| Formula | Symmetry | Case | Theory | Remark | Result |
|---|---|---|---|---|---|
| WSi2 | I4/mmm | free-standing 0.59 nm thick (101) film, 6 atomic layers, both faces Si-terminated and cut 0.99 Å above the next W layer | r2SCAN meta-GGA | - | optimized spacing between layers 1 and 2, counted from the top surface 0.900 Å; optimized spacing between layers 2 and 3, counted from the top surface 0.928 Å; optimized spacing between layers 3 and 4, counted from the top surface 1.006 Å |
| a-InGaZnO (In:Ga:Zn = 1:2:1) | - | O atom (bonded to 3 Ga; 3.01 Å from the defect) at interstitial H (charge -1; as H on metal; nearest metals Ga at 1.5 Å, Ga at 2.7 Å, In at 2.8 Å, Ga at 3.0 Å and Ga at 3.0 Å) | r2SCAN meta-GGA | not checked against measurements; a learned potential made the glass; usually not the lowest form at this charge; includes a lasting rearrangement of the glass; without the cell's charged background, about 0.2 eV higher per unit of positive charge; with the core hole its sign may differ | initial-state O 1s core-level binding energy shift relative to the O average in the defect-free film 0.39 eV; initial-state contribution to the O 1s binding energy shift, referenced to the same atom with no defect present -0.09 eV |
| pristine Cu(100) | - | ordered monolayer of the thiol C8H18S (R-SH → RS* + ½ H2, R = octyl), areal density 3.94 nm⁻², 1-molecule supercell | r2SCAN+rVV10 on rev-vdW-DF2 geometries | this kind of calculation missed its lab check; without the metal adatoms that real thiolates bind; such changes were mostly too negative | work function change upon coating -1.58 eV |
| atomic H adsorbed on Al/Ni-terminated NiAl(110) precovered with 6.4 CN per nm² | - | in-plane cell area 0.94 nm² | r2SCAN+rVV10//rev-vdW-DF2 | the same calculation in rev-vdW-DF2 missed its lab check on clean surfaces | H2(g)-referenced formation energy -0.26 eV; adsorption energy difference from the bare surface (positive if weaker) 0.19 eV |
| antipolar orthorhombic HfO2 (space group Pbca) in which lanthanum substitutes for 12.5% of the cations and fluorine for 6.25% of the anions | - | zero pressure, one Hf28La4O60F4 SQS | r2SCAN+rVV10 | - | average Bader charge of La 2.17 e; average Bader charge of Hf 2.73 e; average Bader charge of O -1.36 e; average Bader charge of F -0.81 e |
| lone Cu ad-atom directly on InP(110), with no layer in between | - | - | r2SCAN+rVV10 | this method missed its lab check on barriers; a lower route may have been missed | adatom migration barrier for hopping in the most favorable direction 0.415 eV |
| slab of Pca2_1 Hf0.5Zr0.5O2(001) in contact on both sides with the Si face of short-circuited CoSi2(001) electrodes | - | 8 cation planes thick, ordered alloy, fluorite-type CoSi2 strained to fit the film, abrupt single-domain model, polarization counted from cubic fluorite, at the interface that the polarization points toward | r2SCAN+rVV10 | not checked against measurements; the electrode is strained by up to 5.1% | distance between the film's outermost cation plane and the first electrode plane 2.31 Å; corrugation of the electrode plane nearest the film 0.07 Å; Bader charge per unit area of the electrode half nearer the interface 1.59 e/nm²; mean Bader charge q_Bader of the film's outermost O -1.49 e; greatest out-of-plane protrusion of the film's O atoms past its interfacial cation layer 0.62 Å |
| gas-phase dissociative electron attachment e⁻ + HfCl3(OPh) → HfCl2(OPh)⁻ + Cl | - | - | B2GP-PLYP-D3(BJ)//ωB97X-D3(BJ) | not checked against measurements | thermochemical threshold at 0 K 4.12 eV |
| gas-phase dissociation Ti(NH2)2(NMe2) → Ti(NH2)2 + NMe2 | - | - | CCSD(T)//ωB97X-D3(BJ) | not checked against measurements | energy required to break the bond at T = 0 K 3.86 eV |
| vacuum-separated Hf0.5Zr0.5O2 (101) slab containing 3 cation planes and constructed from the non-centrosymmetric orthorhombic structure (space group Pca2_1) | - | clean slab, c as the polar axis, Hf layers alternating with Zr layers, sides named by the initial, as-cut polarization | r2SCAN+rVV10 | not checked against measurements; the film left that phase as it relaxed, and what it became depends on the search | interplanar spacing of cation planes 1 and 2, indexed from the surface the polarization points toward 1.651 Å; interplanar spacing of cation planes 2 and 3, indexed from the surface the polarization points toward 1.665 Å |
| loss of one I atom from adsorbed MoOI4 to the surface, forming MoOI3* and I*, on Si-terminated MoSi2(112) in the tetragonal phase | - | - | rev-vdW-DF2 | this method missed its lab check; the surface itself rearranges | barrier height from the adsorbed reactant to the transition state 0.15 eV |
| bare Mo(110) | - | band of the in-plane vibration of H bonded to three Mo (the lower in wavenumber of 2 such; one mode per cell) at the reacting site before the step Br* + H* → HBr (earlier: HBr dissociates at a bond to H), 1.1 nm² cell | rev-vdW-DF2 | not checked against measurements | infrared intensity per cell for polarization perpendicular to the surface 0.0 km/mol |